First-principles data

* single Pt atom adsorbed on Cu(110) at a biaxial strain of −1.5%: transition-state theory on RPBE with r²SCAN+rVV10's prefactor (remark: not checked against measurements) single-path hopping rate in the most favorable direction at 25 °C 41000 s⁻¹, single-path hopping rate in the most favorable direction at 100 °C 1.4e+06 s⁻¹, single-path hopping rate in the most favorable direction at 250 °C 8.1e+07 s⁻¹, single-path hopping rate in the most favorable direction at 400 °C 7.6e+08 s⁻¹
* a single Au adatom on Ir(111) under 1.5% of biaxial tension: transition-state theory on PBEsol with r²SCAN+rVV10's prefactor (remark: not checked against measurements) single-path hopping rate in the most favorable direction at 25 °C 9.4e+08 s⁻¹, single-path hopping rate in the most favorable direction at 100 °C 4e+09 s⁻¹, single-path hopping rate in the most favorable direction at 250 °C 2.1e+10 s⁻¹, single-path hopping rate in the most favorable direction at 400 °C 5.2e+10 s⁻¹
* single H adatom on bare CoSi2(111), ending in a Si-Co-Si trilayer: transition-state theory on RPBE with r²SCAN+rVV10's prefactor (remark: the same calculation in r2SCAN+rVV10 missed its lab check on barriers) single-path hopping rate in the most favorable direction at 25 °C 18000 s⁻¹, single-path hopping rate in the most favorable direction at 100 °C 1.2e+06 s⁻¹, single-path hopping rate in the most favorable direction at 250 °C 1.4e+08 s⁻¹, single-path hopping rate in the most favorable direction at 400 °C 1.9e+09 s⁻¹
* Zn_1 on Ti(0001): transition-state theory on PBEsol (remark: the same calculation in r2SCAN+rVV10 missed its lab check on barriers; the program warned about an electronic state) single-path hopping rate in the most favorable direction at 25 °C 8.1e+10 s⁻¹
* single Ti adatom on monolayer WSe2: transition-state theory on r²SCAN+rVV10 (remark: this method missed its lab check on barriers; the search for paths was incomplete) single-path hopping rate in the most favorable direction at 25 °C 1.3e+08 s⁻¹, single-path hopping rate in the most favorable direction at 100 °C 1.3e+09 s⁻¹, single-path hopping rate in the most favorable direction at 250 °C 1.7e+10 s⁻¹, single-path hopping rate in the most favorable direction at 400 °C 7.3e+10 s⁻¹
* a single S adatom on Au(100): transition-state theory on r²SCAN+rVV10 (remark: this method missed its lab check on barriers) single-path hopping rate in the most favorable direction at 25 °C 58000 s⁻¹, single-path hopping rate in the most favorable direction at 100 °C 1.9e+06 s⁻¹, single-path hopping rate in the most favorable direction at 250 °C 1e+08 s⁻¹, single-path hopping rate in the most favorable direction at 400 °C 9e+08 s⁻¹
* Ta_1 on W(211): transition-state theory on PBEsol (remark: the same calculation in r2SCAN+rVV10 missed its lab check on barriers) single-path hopping rate in the most favorable direction at 25 °C 2.3 s⁻¹, single-path hopping rate in the most favorable direction at 100 °C 580 s⁻¹, single-path hopping rate in the most favorable direction at 250 °C 310000 s⁻¹, single-path hopping rate in the most favorable direction at 400 °C 1e+07 s⁻¹
* individual Ti adatom on Al(111) at +1.5% (tensile) in-plane biaxial strain: transition-state theory on RPBE with r²SCAN+rVV10's prefactor (remark: not checked against measurements) single-path hopping rate in the most favorable direction at 25 °C 2.1e+09 s⁻¹, single-path hopping rate in the most favorable direction at 100 °C 9.3e+09 s⁻¹, single-path hopping rate in the most favorable direction at 250 °C 4.9e+10 s⁻¹, single-path hopping rate in the most favorable direction at 400 °C 1.2e+11 s⁻¹
* Fe_1 on Os(0001): transition-state theory on PBEsol with r²SCAN+rVV10's prefactor (remark: the same calculation in r2SCAN+rVV10 missed its lab check on barriers) single-path hopping rate in the most favorable direction at 25 °C 4.3e+06 s⁻¹, single-path hopping rate in the most favorable direction at 100 °C 6.4e+07 s⁻¹, single-path hopping rate in the most favorable direction at 250 °C 1.4e+09 s⁻¹, single-path hopping rate in the most favorable direction at 400 °C 7.7e+09 s⁻¹
* a single Bi adatom on Mo(211): transition-state theory on r²SCAN+rVV10 (remark: this method missed its lab check on barriers; the slab's magnetism may be an artefact) single-path hopping rate in the most favorable direction at 25 °C 45000 s⁻¹, single-path hopping rate in the most favorable direction at 100 °C 1.4e+06 s⁻¹, single-path hopping rate in the most favorable direction at 250 °C 7.1e+07 s⁻¹, single-path hopping rate in the most favorable direction at 400 °C 6.2e+08 s⁻¹
* single Au adatom on monolayer MoSe2: transition-state theory on PBEsol with r²SCAN+rVV10's prefactor (remark: the same calculation in r2SCAN+rVV10 missed its lab check on barriers; the search for paths was incomplete; only a scale, as the barrier is under 3 kT) single-path hopping rate in the most favorable direction at 100 °C 1.1e+10 s⁻¹, single-path hopping rate in the most favorable direction at 250 °C 2.5e+10 s⁻¹, single-path hopping rate in the most favorable direction at 400 °C 4e+10 s⁻¹
* Na_1 on Zn(0001): transition-state theory on r²SCAN+rVV10 (remark: this method missed its lab check on barriers; a barrier under about 0.01 eV isn't resolved; only a scale, as the barrier is under 3 kT) single-path hopping rate in the most favorable direction at 25 °C 1.1e+12 s⁻¹, single-path hopping rate in the most favorable direction at 100 °C 1.2e+12 s⁻¹, single-path hopping rate in the most favorable direction at 250 °C 1.2e+12 s⁻¹, single-path hopping rate in the most favorable direction at 400 °C 1.2e+12 s⁻¹
* lone Rh adatom on an octahedrally coordinated (1T) ZrS2 monolayer: transition-state theory on PBEsol with r²SCAN+rVV10's prefactor (remark: the same calculation in r2SCAN+rVV10 missed its lab check on barriers) single-path hopping rate in the most favorable direction at 25 °C 1.3e-06 s⁻¹, single-path hopping rate in the most favorable direction at 100 °C 0.0070 s⁻¹, single-path hopping rate in the most favorable direction at 250 °C 120 s⁻¹, single-path hopping rate in the most favorable direction at 400 °C 27000 s⁻¹
* Sn_1 on clean TaC(100): transition-state theory on r²SCAN+rVV10 (remark: this method missed its lab check on barriers) single-path hopping rate in the most favorable direction at 25 °C 130 s⁻¹, single-path hopping rate in the most favorable direction at 100 °C 13000 s⁻¹, single-path hopping rate in the most favorable direction at 250 °C 2.5e+06 s⁻¹, single-path hopping rate in the most favorable direction at 400 °C 4.6e+07 s⁻¹
* a single Cr adatom on Ni(100): transition-state theory on RPBE (remark: the same calculation in r2SCAN+rVV10 missed its lab check on barriers) single-path hopping rate in the most favorable direction at 25 °C 210000 s⁻¹, single-path hopping rate in the most favorable direction at 100 °C 5.7e+06 s⁻¹, single-path hopping rate in the most favorable direction at 250 °C 2.5e+08 s⁻¹, single-path hopping rate in the most favorable direction at 400 °C 2e+09 s⁻¹
* Mg_1 on Re(0001): transition-state theory on r²SCAN+rVV10 (remark: this method missed its lab check on barriers) single-path hopping rate in the most favorable direction at 25 °C 3.8e+10 s⁻¹, single-path hopping rate in the most favorable direction at 100 °C 9.1e+10 s⁻¹
* a single Sb adatom on monolayer 1T-SnS2: transition-state theory on r²SCAN+rVV10 (remark: this method missed its lab check on barriers; may depend on the cell and k-mesh) single-path hopping rate in the most favorable direction at 25 °C 3.7e+09 s⁻¹, single-path hopping rate in the most favorable direction at 100 °C 1.8e+10 s⁻¹, single-path hopping rate in the most favorable direction at 250 °C 1.1e+11 s⁻¹, single-path hopping rate in the most favorable direction at 400 °C 2.9e+11 s⁻¹
* single Co adatom on the Ru(0001) surface whose outermost layer is one-quarter In: transition-state theory on r²SCAN+rVV10 with PBEsol's prefactor (remark: not checked against measurements; the slab's magnetism may be an artefact; the added element's arrangement is assumed) single-path hopping rate in the most favorable direction at 25 °C 0.84 s⁻¹, single-path hopping rate in the most favorable direction at 100 °C 290 s⁻¹, single-path hopping rate in the most favorable direction at 250 °C 230000 s⁻¹, single-path hopping rate in the most favorable direction at 400 °C 9.4e+06 s⁻¹
* a single Co adatom on Nb(100): transition-state theory on PBEsol with r²SCAN+rVV10's prefactor (remark: the same calculation in r2SCAN+rVV10 missed its lab check on barriers) single-path hopping rate in the most favorable direction at 25 °C 5.9e-05 s⁻¹, single-path hopping rate in the most favorable direction at 100 °C 0.13 s⁻¹, single-path hopping rate in the most favorable direction at 250 °C 910 s⁻¹, single-path hopping rate in the most favorable direction at 400 °C 120000 s⁻¹
* a single Ga adatom on Si(111), with one Cl on each top Si atom: transition-state theory on HSE06//r²SCAN+rVV10 with r²SCAN+rVV10's prefactor (remark: the same calculation in r2SCAN+rVV10 missed its lab check on barriers; the program warned about an electronic state; may depend on the cell and k-mesh; only a scale, as the barrier is under 3 kT) single-path hopping rate in the most favorable direction at 400 °C 1.7e+11 s⁻¹
* isolated Co adatom on two pseudomorphic Ni layers grown on Co(0001): transition-state theory on RPBE (remark: not checked against measurements; the added element's arrangement is assumed; only a scale, as the barrier is under 3 kT) single-path hopping rate in the most favorable direction at 100 °C 1.4e+11 s⁻¹, single-path hopping rate in the most favorable direction at 250 °C 3.1e+11 s⁻¹, single-path hopping rate in the most favorable direction at 400 °C 4.9e+11 s⁻¹
* single Ni adatom on monolayer h-BN under 1.5% of biaxial tension: transition-state theory on rev-vdW-DF2 (remark: the same calculation in r2SCAN+rVV10 missed its lab check on barriers; the prefactor is assumed, and may be tenfold off) single-path hopping rate in the most favorable direction at 25 °C 1.3e+06 s⁻¹, single-path hopping rate in the most favorable direction at 100 °C 3.6e+07 s⁻¹, single-path hopping rate in the most favorable direction at 250 °C 1.7e+09 s⁻¹, single-path hopping rate in the most favorable direction at 400 °C 1.5e+10 s⁻¹
* Au_1 on Rh(110): transition-state theory on r²SCAN+rVV10 with PBEsol's prefactor (remark: this method missed its lab check on barriers; the slab's magnetism may be an artefact) single-path hopping rate in the most favorable direction at 25 °C 850 s⁻¹, single-path hopping rate in the most favorable direction at 100 °C 63000 s⁻¹, single-path hopping rate in the most favorable direction at 250 °C 8.5e+06 s⁻¹, single-path hopping rate in the most favorable direction at 400 °C 1.3e+08 s⁻¹
* Mn_1 on Pt(111): transition-state theory on r²SCAN+rVV10 (remark: this method missed its lab check on barriers) single-path hopping rate in the most favorable direction at 25 °C 5.9e+09 s⁻¹, single-path hopping rate in the most favorable direction at 100 °C 2e+10 s⁻¹, single-path hopping rate in the most favorable direction at 250 °C 8e+10 s⁻¹